Simulation summary

the reaction Mo(C2H4)Cp2Cl* → MoCp2Cl* + C2H4* on Mo(110)
functional: rev-vdW-DF2
remark: this method missed its lab check
ETS − EIS, with the adsorbed reactant as initial state: 0.51 eV

*CH2CO → *CH2C + *O over Ru(0001)
functional: rev-vdW-DF2
remark: this method missed its lab check
ETS − EIS, with the adsorbed reactant as initial state: 1.00 eV
transition-state level on the energy profile, with the gas-phase reactant as zero: -1.09 eV